First-principles data

- BaAl2TiO6 (#155): r2SCAN meta-GGA me* 1.08 m_0
- Sr2ZrPbO6 (P4mm): DFT-LDA me* 0.23 m_0